First-principles data

With r2SCAN, we obtain for Cs6Ti7Te14 [R-3, no. 148] (remark: the magnetic order is undecided) a largest atomic moment of 0.93 μB, a magnetisation of 0.08 T, a size of the spin polarisation at Fermi level of 100 % and a lead of parallel spins over the best other order of 0.0 meV per magnetic atom. Calculations on Cu2TcO3 [P63/mcm, no. 193] with r2SCAN+U yield a largest atomic moment of 1.73 μB, a magnetisation of 0.00 T and a lead of parallel spins over the best other order of -11 meV per magnetic atom. With r2SCAN, we obtain for Sc6MnNi [Pnma, no. 62] a largest atomic moment of 3.63 μB, a magnetisation of 0.00 T, a size of the spin polarisation at Fermi level of 0.00 % and a lead of parallel spins over the best other order of -15 meV per magnetic atom. Calculations on BiMnRhSe4 [Pnma] with r2SCAN+rVV10 yield a largest atomic moment of 4.27 μB, a magnetisation of 0.00 T and a lead of parallel spins over the best other order of -33 meV per magnetic atom. With r2SCAN, we obtain for PdNbO4 [P21/c, no. 14] (remark: the magnetic order is undecided) a largest atomic moment of 0.07 μB, a magnetisation of 0.00 T, a size of the spin polarisation at Fermi level of 16 % and a lead of parallel spins over the best other order of 2 meV per magnetic atom. Calculations on LaYIrO5 [Cm, no. 8] with r2SCAN yield a largest atomic moment of 0.51 μB and a magnetisation of 0.00 T. With r2SCAN+U+rVV10, we obtain for Cs2NaLuAl2V8Si14O46 [P1, no. 1] a largest atomic moment of 1.53 μB, a magnetisation of 0.05 T and a lead of parallel spins over the best other order of -7 meV per magnetic atom. With r2SCAN+rVV10, we obtain for SnMo2O5 [C2/c] a largest atomic moment of 1.04 μB, a magnetisation of 0.00 T and a lead of parallel spins over the best other order of -120 meV per magnetic atom. With r2SCAN, we obtain for ZrFe4Al8 [I4/mmm, no. 139] a largest atomic moment of 1.90 μB, a magnetisation of 0.41 T, a size of the spin polarisation at Fermi level of 9 % and a lead of parallel spins over the best other order of 14 meV per magnetic atom. With r2SCAN, we obtain for CaVN2 [R-3m, no. 166] a largest atomic moment of 0.84 μB, a magnetisation of 0.00 T, a size of the spin polarisation at Fermi level of 0.00 % and a lead of parallel spins over the best other order of -20 meV per magnetic atom. Calculations on Zr2Mn5Sn3 [I4/mmm, no. 139] with r2SCAN (remark: the magnetic order is undecided) yield a largest atomic moment of 4.08 μB, a magnetisation of 0.11 T, a size of the spin polarisation at Fermi level of 8 % and a lead of parallel spins over the best other order of -65 meV per magnetic atom. With r2SCAN+U, we obtain for CuTi2MoO6 [R3, no. 146] a largest atomic moment of 1.74 μB, a magnetisation of 0.00 T and a lead of parallel spins over the best other order of -4 meV per magnetic atom. With r2SCAN, we obtain for Nb2V5Cu3 [P4/nmm, no. 129] a largest atomic moment of 1.38 μB, a magnetisation of 0.00 T, a size of the spin polarisation at Fermi level of 0.00 % and a lead of parallel spins over the best other order of -41 meV per magnetic atom. With r2SCAN+rVV10, we obtain for Au2VSb [I4/mcm, no. 140] a largest atomic moment of 2.14 μB, a magnetisation of 0.00 T and a size of the spin polarisation at Fermi level of 0.00 %. Calculations on CaPtOF2 [Pmm2] with r2SCAN yield a largest atomic moment of 0.06 μB, a magnetisation of 0.01 T and a size of the spin polarisation at Fermi level of 10 %. With r2SCAN, we obtain for MnCo3Ni4Si4 [P63/mmc, no. 194] a largest atomic moment of 2.85 μB, a magnetisation of 0.00 T, a size of the spin polarisation at Fermi level of 0.00 % and a lead of parallel spins over the best other order of -104 meV per magnetic atom. With r2SCAN+U, we obtain for BeAlVSiO6 [Pna21, no. 33] a largest atomic moment of 1.51 μB, a magnetisation of 0.00 T and a lead of parallel spins over the best other order of -2 meV per magnetic atom. Calculations on TiIr3O8 [P2, no. 3] with r2SCAN yield a largest atomic moment of 0.33 μB, a magnetisation of 0.00 T, a size of the spin polarisation at Fermi level of 0.00 % and a lead of parallel spins over the best other order of -4 meV per magnetic atom. Calculations on BiScIrO6 [P-6c2, no. 188] with r2SCAN+rVV10 (remark: the magnetic order is undecided) yield a largest atomic moment of 1.04 μB and a magnetisation of 0.00 T. Calculations on YRuClO6 [P21/c, no. 14] with r2SCAN+rVV10 yield a largest atomic moment of 0.90 μB, a magnetisation of 0.00 T and a lead of parallel spins over the best other order of -18 meV per magnetic atom. Calculations on FeIr [I41/amd, no. 141] with r2SCAN yield a largest atomic moment of 3.05 μB, a magnetisation of 0.00 T, a size of the spin polarisation at Fermi level of 0.00 % and a lead of parallel spins over the best other order of -62 meV per magnetic atom. Calculations on Y2Mn3P4 [Pnma, no. 62] with r2SCAN+rVV10 yield a largest atomic moment of 3.83 μB, a magnetisation of 0.00 T, a size of the spin polarisation at Fermi level of 0.00 % and a lead of parallel spins over the best other order of -296 meV per magnetic atom. With r2SCAN, we obtain for VCr2As3 [P63/mcm] a largest atomic moment of 2.76 μB, a magnetisation of 0.00 T, a size of the spin polarisation at Fermi level of 0.00 % and a lead of parallel spins over the best other order of -36 meV per magnetic atom. With r2SCAN, we obtain for Ba3RuP3 [C2/m, no. 12] (remark: the magnetic order is undecided) a largest atomic moment of 0.06 μB, a magnetisation of 0.01 T and a size of the spin polarisation at Fermi level of 28 %. With r2SCAN+rVV10, we obtain for Bi2RuO5 [Immm, no. 71] a largest atomic moment of 0.81 μB, a magnetisation of 0.00 T and a lead of parallel spins over the best other order of -141 meV per magnetic atom. With r2SCAN+rVV10, we obtain for BaWC2 [P1, no. 1] (remark: the magnetic order is undecided) a largest atomic moment of 0.11 μB, a magnetisation of 0.00 T and a size of the spin polarisation at Fermi level of 1 %. With r2SCAN+rVV10, we obtain for Fe2NbSb [Fm-3m, no. 225] a largest atomic moment of 1.77 μB, a magnetisation of 0.00 T, a size of the spin polarisation at Fermi level of 0.00 % and a lead of parallel spins over the best other order of -31 meV per magnetic atom. With r2SCAN, we obtain for Cd2CoO4 [Fddd] a largest atomic moment of 2.93 μB, a magnetisation of 0.00 T and a lead of parallel spins over the best other order of -61 meV per magnetic atom. Calculations on InCrBr7 [P-1, no. 2] with r2SCAN+U+rVV10 (remark: the magnetic order is undecided) yield a largest atomic moment of 2.91 μB, a magnetisation of 0.13 T and a lead of parallel spins over the best other order of -1 meV per magnetic atom. With r2SCAN+rVV10, we obtain for VCu3P2 [R-3m] a largest atomic moment of 1.83 μB, a magnetisation of 0.00 T, a size of the spin polarisation at Fermi level of 0.00 % and a lead of parallel spins over the best other order of -59 meV per magnetic atom. With r2SCAN+U, we obtain for MgMn5Ti(PO4)6 [P1] (remark: the magnetic order is undecided) a largest atomic moment of 4.24 μB, a magnetisation of 0.33 T and a lead of parallel spins over the best other order of -1 meV per magnetic atom. Calculations on Ni5Fe6TiO16 [P2/m, no. 10] with r2SCAN+U yield a largest atomic moment of 3.96 μB, a magnetisation of 0.00 T and a lead of parallel spins over the best other order of -169 meV per magnetic atom.